Ti3Fe3GeAs2 (P-62m, No. 189) was studied in r2SCAN meta-GGA, where its ρ equals 7.04 g cm⁻³, its energy above the lowest-energy combination of other phases equals -8 meV atom⁻¹, its E_coh equals 4.83 eV atom⁻¹ and its electronic density of states at the Fermi level N(E_F) equals 0.32 per eV per atom.
CsMg2Zn2P3 (P-4m2, No. 115) was studied in r2SCAN meta-GGA, where its ρ equals 3.64 g cm⁻³, its energy above the lowest-energy combination of other phases equals 6 meV atom⁻¹ and its E_coh equals 2.79 eV atom⁻¹.
Within DFT (PBE), CaMnF4 (Cmc21) is found to have a ρ of 3.27 g cm⁻³, an energy above the lowest-energy combination of other phases of 74 meV atom⁻¹ and an E_coh of 4.79 eV atom⁻¹.
Within r2SCAN meta-GGA, GdBiF6 (Pmc2_1, No. 26) is found to have a ρ of 7.68 g cm⁻³, an energy above the lowest-energy combination of other phases of 3 meV atom⁻¹ and an E_coh of 4.96 eV atom⁻¹.
CsCrF3 (I4/mcm) was studied in r2SCAN+rVV10, where its ρ equals 4.92 g cm⁻³, its energy above the lowest-energy combination of other phases equals 56 meV atom⁻¹ and its E_coh equals 4.36 eV atom⁻¹.
Ba2Pb2Pa2O11 (Amm2) was studied in r2SCAN meta-GGA, where its ρ equals 7.10 g cm⁻³, its energy above the lowest-energy combination of other phases equals 107 meV atom⁻¹ and its E_coh equals 5.79 eV atom⁻¹.
FeCl2 (P4_2/nmc, No. 137) was studied in r2SCAN+U+rVV10, where its ρ equals 2.88 g cm⁻³ and its energy above the lowest-energy combination of other phases equals 92 meV atom⁻¹. As measured, FeCl2 (lawrencite, R-3m) has a density of 3.212 g/cm³ (298 K, X-ray diffraction).
Sc3TiVSi5 (Ama2, No. 40) was studied in DFT (PBE), where its ρ equals 3.79 g cm⁻³, its energy above the lowest-energy combination of other phases equals 66 meV atom⁻¹, its E_coh equals 5.29 eV atom⁻¹ and its electronic density of states at the Fermi level N(E_F) equals 0.52 per eV per atom.
Within r2SCAN meta-GGA, Mn3Ni3SbAs2 (P3m1, No. 156) is found to have a ρ of 7.30 g cm⁻³, an energy above the lowest-energy combination of other phases of 14 meV atom⁻¹, an E_coh of 3.94 eV atom⁻¹ and an electronic density of states at the Fermi level N(E_F) of 0.30 per eV per atom.
Ca2SiB2O7 (P2_1, No. 4) was studied in r2SCAN meta-GGA, where its ρ equals 3.31 g cm⁻³, its energy above the lowest-energy combination of other phases equals 34 meV atom⁻¹ and its E_coh equals 6.47 eV atom⁻¹.
LaPtB (I41md) was studied in r2SCAN meta-GGA, where its ρ equals 10.16 g cm⁻³, its energy above the lowest-energy combination of other phases equals 312 meV atom⁻¹, its E_coh equals 5.96 eV atom⁻¹ and its electronic density of states at the Fermi level N(E_F) equals 0.51 per eV per atom.
Na2Lu5Au3O10 (R-3m, No. 166) was studied in r2SCAN meta-GGA, where its ρ equals 9.55 g cm⁻³, its energy above the lowest-energy combination of other phases equals 55 meV atom⁻¹ and its E_coh equals 5.79 eV atom⁻¹.
Within r2SCAN+U, Cs6FeMo2O10 (P-1) is found to have a ρ of 3.96 g cm⁻³ and an energy above the lowest-energy combination of other phases of 38 meV atom⁻¹.
Within r2SCAN meta-GGA, YHfN2 (Fd-3m, No. 227) is found to have a ρ of 9.52 g cm⁻³, an E_coh of 6.99 eV atom⁻¹ and an electronic density of states at the Fermi level N(E_F) of 0.203 per eV per atom.
Within DFT (PBE), LaGe2 (Fd-3m, No. 227) is found to have a ρ of 6.92 g cm⁻³, an energy above the lowest-energy combination of other phases of 222 meV atom⁻¹, an E_coh of 4.37 eV atom⁻¹ and an electronic density of states at the Fermi level N(E_F) of 0.70 per eV per atom. As measured, LaGe2 (α-ThSi2 type, I41/amd) has a density of 7.059 g/cm³ (pycnometric).
Within DFT (PBE), GdAuSn (P6_3mc, No. 186) is found to have a ρ of 10.72 g cm⁻³, an energy above the lowest-energy combination of other phases of 17 meV atom⁻¹, an E_coh of 4.13 eV atom⁻¹ and an electronic density of states at the Fermi level N(E_F) of 0.20 per eV per atom.